Within LAK on r2SCAN geometries, an In atom (bonded to 6 O at 2.13 to 2.29 Å) in a-InGaZnO (In:Ga:Zn = 3:2:1) (pristine, quenched model 5) (remark: such values missed their lab check, which had only other elements; a learned potential made the glass) is found to have a ¹¹⁵In quadrupolar coupling constant C_Q of -173 MHz.
Within HSE06 ΔSCF on r2SCAN+rVV10 geometries, a C atom (in C3H9Si; bonded to 3 H and Si; one of 3 alike) of the adsorbed product of the step O-H* + SiMe3(NMe2) → O-SiMe3* + HNMe2 on hydroxylated α-Al2O3(0001), with 5.1 terminal OH and 5.1 bridging OH per nm² (coverage 0.73 per nm²) (remark: its lab check passed, but had no case like this; the product may have lower forms) is found to have a binding energy E$_{b}$ of the carbon 1s level with respect to the vacuum level of the surface without adsorbates (calibrated to one measured line) of 289.31 eV.
Mg substituting for In near the a-HfO$_{2}$/a-In$_{3}$GaZn$_{2}$O$_{8}$ interface (layer: amorphous In$_{3}$GaZn$_{2}$O$_{8}$, distance from interface 2: 1.1 Å, bonded atoms: 6 O) was studied in r2SCAN (remark: one site in one model; the glass itself may hold the carrier; involves a charge at which the stack's own anions bond to each other; not converged with the cell's size; the same calculation in HSE06 missed its lab check), where its thermodynamic transition level ε(+1/-1) relative to the valence band maximum of amorphous In$_{3}$GaZn$_{2}$O$_{8}$ equals 0.42 eV.
MoBr$_{4}$/Mo$_{5}$Si$_{3}$(110) (Si-terminated) was studied in detailed balance with unit sticking on optB88-vdW//rev-vdW-DF2 (remark: the same calculation in rev-vdW-DF2 missed its lab check on binding energies; some starts fell apart, so it may be short-lived), where its log10 of the desorption rate constant in s⁻¹ at 200 °C equals -14.2, its log10 of the desorption rate constant in s⁻¹ at 300 °C equals -8.6 and its log10 of the desorption rate constant in s⁻¹ at 400 °C equals -4.7.
Within HISS, an As-vacancy defect close to the HfO$_{2}$-on-GaAs(001) interface (GaAs termination: Ga) (depth 4.7 Å into GaAs from interface 1 (top cation-terminated GaAs(001)/HfO$_{2}$ interface), bonded to 4 Ga) (remark: one site in one model; one charge is only metastable; the same calculation in HSE06 missed its lab check) is found to have a trap energy E$_{T}$ − E$_{V}$ for the +2/+1 transition, with respect to the GaAs valence band of -0.05 eV.
gaseous Ni(CO)3 (name: tricarbonylnickel) was studied in r2SCAN-D4//ωB97X-D3(BJ), where its adiabatic EA equals 1.48 eV.
Within LAK ΔSCF on r2SCAN geometries, a Ga atom (neighbours O at 1.80, 1.92 and 1.92 Å; H at 1.55 Å; nearest metal Ga at 2.85 Å; 1.55 Å from the defect) at an O vacancy holding one H (charge -1; as H on metal; the missing O was bonded to 2 In and 1 Ga; nearest metals In at 1.9 Å, In at 1.9 Å, Ga at 1.9 Å, In at 3.3 Å and Ga at 3.5 Å) in amorphous In-Ga-O with In:Ga = 1:2 (remark: not checked against measurements; a learned potential made the glass; metals trap two of the electrons, and in HSE06 such forms are almost never as stable as charge +1; without the cell's charged background, about 0.2 eV higher per unit of positive charge) is found to have a core-electron binding energy shift ΔCEBE of Ga 2p from the Ga mean in the defect-free film of -0.02 eV.
Within r2SCAN+rVV10 on rev-vdW-DF2 geometries, an ordered monolayer of the alcohol C10H5F17O (R-OH → RO* + H*, R = 1H,1H,2H,2H-perfluorodecyl, H* on a surface anion) on rutile GeO$_{2}$, clean (110) surface (2-molecule cell, 2.24 molecules/nm²) (remark: this kind of calculation missed its lab check; sensitive to the slab's thickness; such changes were mostly too negative) is found to have a change in work function after coating, taken as the vacuum-level step with band bending neglected of -0.70 eV.
Within RPBE on r2SCAN geometries, Co solute atom at an Rh lattice site, coherent TB on (111), in Rh in Fm$\bar{3}$m (remark: not checked against measurements) is found to have a segregation energy E$_{seg}$ on the site near the fault with the lowest r2SCAN energy, which this method does not place lowest, negative when bound of -0.039 eV.
The reaction GeH4(g) → GeH3* + H* (dissociative adsorption; GeH3 goes to the Al adatom and H to the N rest atom) at an adatom and the nearest rest atom (bare Al and bare N) on clean AlN(000$\bar{1}$) with a 2×2 Al-adatom reconstruction (in-plane supercell area 1.00 nm²) was studied in r2SCAN+rVV10 (remark: not checked against measurements), where its adsorption energy before reaction, E(adsorbed) − E(separated) equals -0.61 eV and its reaction energy for the lowest-energy site found, from separated reactants to product equals -2.88 eV.
Within G0W0@ωB97X-D3(BJ)//ωB97X-D3(BJ), gaseous Ru(C2H4)(CO)2 (name: dicarbonyl(ethylene)ruthenium) (remark: not checked against measurements) is found to have an ionisation energy of occupied level 7, counted from the highest, degenerate levels grouped of 15.1 eV, an ionisation energy of occupied level 8, counted from the highest, degenerate levels grouped of 15.4 eV, an ionisation energy of occupied level 9, counted from the highest, degenerate levels grouped of 15.8 eV, an ionisation energy of occupied level 10, counted from the highest, degenerate levels grouped of 16.1 eV, an ionisation energy of occupied level 11, counted from the highest, degenerate levels grouped of 18.5 eV and an ionisation energy of occupied level 12, counted from the highest, degenerate levels grouped of 19.5 eV.
Within PBEsol ΔSCF on r2SCAN+rVV10 geometries, an N atom (in a molecule with no bond to the surface; bonded to 2 C) of intact adsorbed 1,2,4-triazole on Si(100)-(2×1), with one OH and one H on each dimer, and every OH on the same side of the row (coverage 0.85 per nm²) (remark: the surface is metastable, as it has a lower form) is found to have a binding energy E$_{b}$ of the nitrogen 1s level with respect to the vacuum level of the surface without adsorbates (calibrated to one measured line) of 403.82 eV.
CO$_{2}$ adsorbed on the bare (110) facet of Ta (not dissociated, surface concentration 0.81E14 cm-2) was studied in r2SCAN+rVV10 (remark: at best metastable, as a reacted form is lower in r2SCAN+rVV10), where its shortest interfacial O-Ta bond, adsorbate O to substrate Ta equals 2.12 angstrom, its shortest interfacial C-Ta bond, adsorbate C to substrate Ta equals 2.14 angstrom and its largest change in C-O bond length on adsorption equals 0.266 angstrom.
Within harmonic transition-state theory on optB88-vdW//rev-vdW-DF2, the surface reaction SiH$_{2}$I$_{2}$_ad → SiH$_{2}$I_ad + I_ad on Si-terminated NbSi$_{2}$(10$\bar{1}$2) in the presence of 9.1 coadsorbed Cl per nm² (slab cell with a surface area of 1.53 nm²) (remark: the same calculation in rev-vdW-DF2 missed its lab check on clean surfaces' barriers; the surface itself rearranges; the layer rearranges into a lower form than its reference; it may split as it lands; the layer has a lower arrangement that the search missed; counts from the reactant's rearranged layer; the top may be too high, as its layer is in a higher form than the reactant's; the search may have missed a lower arrangement of the layer; may include a further rebuilding of the surface) is found to have a log10(k$_{f}$/s⁻¹) at 200 °C of -17.6, a log10(k$_{f}$/s⁻¹) at 300 °C of -12.4 and a log10(k$_{f}$/s⁻¹) at 400 °C of -8.8.
Within RPBE, an ordinary Al–O bond near the interface between the SiO$_{2}$ film and the polar surfaces of Al$_{0.25}$Ga$_{0.75}$N (0.1 Å into the amorphous SiO2 from interface 1, the metal face, (0001), of Al0.25Ga0.75N against SiO2, total charge 0, reaction: Al-O + H2O → Al-OH + H-O) (remark: one path at one site in one model; may include a change elsewhere in the stack; not checked against measurements) is found to have an E$_{TS}$ − E$_{IS}$ of 2.28 eV, an E$_{a}$,rev of 0.17 eV and a ΔE$_{rxn}$ of 2.11 eV.
an unsupported 6-cation-layer (100) slab cleaved from ferroelectric o-Hf$_{0.5}$Zr$_{0.5}$O$_{2}$ (Pca21) (polarization along c, Hf and Zr in alternating planes, 1×2 cell, clean surfaces, 2 Dy substituting for Hf and 1 O vacancy per 51 Å² cell, dopants in the central layers) was studied in r2SCAN+rVV10 (remark: not checked against measurements; the doped film is only metastable), where its average effective coordination number of Dy equals 6.0, its average length of the bonds formed by dysprosium equals 2.231 angstrom, its mean net atomic charge of Dy from Bader analysis equals 2.08 e, its Dy–Dy nearest-neighbour separation equals 3.70 angstrom, its minimum distance between Dy and the oxygen vacancy equals 2.09 angstrom and its average change in the vectors between bonded atoms far from any dopant equals 0.13 angstrom.
Within r2SCAN+rVV10 on rev-vdW-DF2 geometries, an ordered monolayer of the sulfonic acid C10H5F17O3S (R-SO3H → RSO3* + H*, R = 1H,1H,2H,2H-perfluorodecyl, H* on a surface anion) on unfunctionalized GaN(10$\bar{1}$0) (remark: not checked against measurements; a small difference, which magnifies errors) is found to have a ΔE$_{rxn}$ per additional molecule for a coverage change from 2.03 to 2.43 nm⁻² (exothermic if negative) of -4.6 eV and a ΔE$_{rxn}$ per additional molecule for a coverage change from 2.43 to 3.04 nm⁻² (exothermic if negative) of -5.1 eV.
Within transition-state theory on rev-vdW-DF2//r2SCAN+rVV10, the reaction O-H* + ZnEt2 → O-ZnEt* + C2H6 (first ligand exchange) on hydroxylated MgO(111), with 13.1 bridging OH per nm² (A$_{cell}$ = 0.91 nm²) (remark: r2SCAN+rVV10 missed its lab check on barriers) is found to have a log10 of the rate constant (s⁻¹) for reaction from the adsorbed state at 100 °C of 4.2, a log10 of the rate constant (s⁻¹) for reaction from the adsorbed state at 200 °C of 6.0, a log10 of the rate constant (s⁻¹) for reaction from the adsorbed state at 300 °C of 7.2 and a log10 of the rate constant (s⁻¹) for reaction from the adsorbed state at 400 °C of 8.0.
Within PBEsol on HSE06 geometries, a gallium–vacancy defect pair (GaZr–VO) in monoclinic ZrO$_{2}$ (charge -2, spin 1/2, on the O site with 3 Zr at a mean 2.09 Å, about C1 symmetry, nucleus: Zr with 6 O at 2.11 to 2.26 Å, with the most spin) (remark: not checked against measurements) is found to have a ⁹¹Zr quadrupole coupling constant C$_{Q}$ of -48.8 MHz.
interstitial O near the interface of amorphous HfO2 on amorphous InGaZnO4 (0.0 Å into the amorphous HfO2 from interface 1, bonded to 2 O at charge +2, bonded to 1 Ga + 1 Hf + 1 Zn at charge -2) was studied in HSE06 (remark: one site in one model; one charge is only metastable; the glass itself may hold the carrier; includes a wider rearrangement of the stack; the defect moves or rebonds away from this site; not converged with the cell's size; its depth differs with its charge; this method missed its lab check), where its thermodynamic transition level ε(-1/-2) relative to the valence band maximum of amorphous InGaZnO$_{4}$ equals 0.03 eV, its energy from the -1/-2 transition level up to the amorphous InGaZnO$_{4}$ CBM equals 2.59 eV, its thermodynamic transition level ε(-1/-2) relative to the valence band maximum of amorphous HfO$_{2}$ equals -0.24 eV and its energy from the -1/-2 transition level up to the amorphous HfO$_{2}$ CBM equals 5.79 eV.
The reaction O(surface) + 2 HF(g) → 2 F(surface) + H2O(g) on α-quartz SiO$_{2}$(0001) carrying 9.7 F/nm², where 0.7 O/nm² were each replaced by 2 F (1.44 nm² slab cell) was studied in RPBE//r2SCAN+rVV10 (remark: not checked against measurements), where its mean reaction energy between zero coverage and this coverage equals -0.58 eV.
A Ga atom (bonded to 4 O; 3.48 Å from the defect) at an O vacancy holding two H (charge +2; as one H on metal and a hydroxyl; the missing O was bonded to 3 Ga; nearest metals Ga at 1.7 Å, Ga at 2.1 Å, Ga at 2.9 Å, Ga at 3.3 Å and Ga at 3.4 Å) in amorphous Ga2O3 was studied in LAK on r2SCAN geometries (remark: such values missed their lab check; a learned potential made the glass), where its ⁷¹Ga NMR quadrupolar coupling parameter C_Q equals 26.1 MHz.
the reaction of H$_{2}$O with Ge(OH)(OGeH$_{3}$)$_{3}$ in water to give GeH$_{3}$(OH) and Ge(OH)$_{2}$(OGeH$_{3}$)$_{2}$ (solutes in molecular (undissociated) form, 1 M in pure water, implicit solvation only) was studied in LC-ωPBE-D3(BJ)/SMD//B3LYP-D4 (remark: checked against only a few measurements), where its free-energy change ΔG from reactants to products at 25 °C equals 1.1 kJ/mol.
ZnO (P63mc) with Nb on 1.39% of the Zn sites (5.9×10²⁰ cm⁻³) (periodic array of neutral dopants, at the undoped r2SCAN lattice, site symmetry m, no spin-orbit coupling) was studied in LAK on r2SCAN geometries (remark: not checked against measurements; another form is close in energy, and other methods may prefer it), where its niobium character of the conduction band edge equals 0.7 % and its difference in conduction band edge energy between spin channels (minority minus majority) equals 0.010 eV.
The reaction Al-O + H2O → Al-OH + H-O of one molecule with one Al-O bond in glassy LaAlO$_{3}$ (one representative bond, r = 1.73 Å, attacked atom Al (neighbors O ×4), leaving atom O (neighbors Al ×2, La ×2, angles to the bond 84°/118°/131°)) was studied in transition-state theory on r2SCAN+rVV10 (remark: not checked against measurements; a learned potential made the glass; other bonds change too; includes the molecule's move from another atom, where it may react more easily; the attacked bond doesn't fully break; no tunnelling or back reaction), where its log10 of the frequency factor in s⁻¹ at 25 °C, zero-point term included equals 13.0, its log10 of the frequency factor in s⁻¹ at 400 °C, zero-point term included equals 13.1 and its log10 of the frequency factor in s⁻¹ at 900 °C, zero-point term included equals 13.3.
Within r2SCAN, an O vacancy with added 2 H near the interface of SiO2 on Si(001) (model 2) (0.8 Å from interface 1 on the Si side) (remark: one site in one model; shallow levels aren't counted) is found to have a stable defect charge state q from VBM to CBM of Si of 0.00 e.
Within rev-vdW-DF2 + harmonic transition-state theory, outward diffusion of F at the Si/Ti-terminated C54-TiSi2(131) surface (axes a < b < c, the most weakly bound atom of an adsorbed layer of 5.4 F atoms/nm² (4 per cell), with the others left on the surface, from its most stable site 2.15 to 4.3 Å deep to that up to 2.15 Å deep) (remark: not checked against measurements; metastable, as a structure with a displaced host atom lies lower; the saddle leads to a state with a displaced host atom) is found to have a log₁₀ rate constant (s⁻¹) at 200 °C of 0.0, a log₁₀ rate constant (s⁻¹) at 300 °C of 2.2 and a log₁₀ rate constant (s⁻¹) at 400 °C of 3.8.
An O atom (of a hydroxyl; neighbours In at 2.25 Å (which has 5 O), In at 2.27 Å (5 O), In at 2.51 Å (7 O); H at 0.979 Å; 0.98 Å from the defect) at interstitial H (charge +1; as a hydroxyl; nearest metals Zn at 2.5 Å, In at 2.5 Å, In at 2.8 Å, In at 2.9 Å and Ga at 2.9 Å) in a-InGaZnO (In:Ga:Zn = 3:1:2) (spectrum broadened by 1 eV, photon energies calibrated using the experimental ZnO peak) was studied in r2SCAN with a full core hole (remark: such values missed their lab check; a learned potential made the glass), where its photon energy at which the O K-edge absorption cross section first reaches 0.25 Mb equals 532.72 eV, its center of mass of the O K-edge XAS spectrum between 528 and 548 eV equals 538.96 eV, its position of the 1st of 2 absorption peaks at the O K edge equals 535.3 eV and its O K-edge absorption peak energy (2nd of 2 peaks) equals 538.9 eV.
A carbon–phosphorus defect pair (CP–PIn) in InP (charge +1, C3v symmetry, local vibrational mode: the 4th highest of 8 found about its light atoms, mostly of atoms other than the defect's P and C, in a phonon gap) was studied in r2SCAN (remark: further local modes may be missing), where its max. E$_{kin}$(atom)/E$_{kin}$(mode) among the 3 P atoms at 2.33 Å from the defect P equals 0.27, its fraction of the mode's kinetic energy on one P atom 2.33 Å from the defect P (2nd largest among 3 such atoms) equals 0.23 and its 3rd largest fractional contribution to the kinetic energy of the mode among the 3 phosphorus atoms 2.33 Å from the defect's phosphorus atom equals 0.19.
An O atom (bonded to 2 In and 2 Zn; 3.09 Å from the defect) at an O vacancy (charge 0; the missing O was bonded to 1 In and 3 Zn; nearest metals Zn at 1.5 Å, Zn at 1.7 Å, Zn at 1.8 Å, In at 2.8 Å and In at 2.9 Å) in amorphous In-Zn-O with In:Zn = 1:2 was studied in LAK on r2SCAN geometries (remark: such values missed their lab check; a learned potential made the glass), where its ¹⁷O quadrupolar coupling constant C_Q equals -3.77 MHz.
rutile TiO$_{2}$ with 1 Ti replaced by La and 1 by Sb in a supercell of 16 formula units (space group P1, lowest-energy configuration sampled, fully relaxed at zero pressure, a ≤ b in the parent rutile frame) was studied in PBEsol on r2SCAN+rVV10 geometries (remark: not checked against measurements; the rutile cell is partly reconstructed; the rutile cell can't hold a distortion that may lower it), where its average lanthanum Born charge along a equals 4.44 e, its mean Born effective charge Z*$_{bb}$ of La equals 4.42 e, its mean lanthanum Born dynamical charge along c equals 5.39 e, its average oxygen Born charge along a equals -2.87 e, its mean Born effective charge Z*$_{bb}$ of O equals -2.90 e and its mean oxygen Born dynamical charge along c equals -3.40 e.
cyclo[C(CH3)CH2CH2CH2CH2] adsorbed on Sc/Si-terminated ScSi(010) (axes c < a < b) was studied in r2SCAN+rVV10//rev-vdW-DF2 (remark: the same calculation in rev-vdW-DF2 missed its lab check), where its formation energy relative to CH$_{4}$(g) and H$_{2}$(g) equals 4.33 eV.